Computed values

Task: estimate the HSE06 result for the Cu_Hf defect in ordered Hf0.5Zr0.5O2 in Pc (polar orthorhombic phase, Hf and Zr in alternate (001) planes, charge 0, spin 3/2, about C1 symmetry, nucleus: Zr with 7 O at 2.03 to 2.29 Å, 3.62 Å from the atom with the most spin) (remark: hardly checked against measurements for such a metal; a lower, rearranged state exists; the isotropic part lacks core polarization).
Answer: axial ⁹¹Zr hyperfine coupling b (A∥ = a + 2b) -0.84 MHz

Q: What does HSE06 give for the Zn_Si defect in sinoite (Si2ON2) (Δμi = 0 for all elements, relative to the elemental phases) (remark: not checked against measurements)?
A: The formation energy with Fermi level at valence band top (charge -2) is 11.07 eV.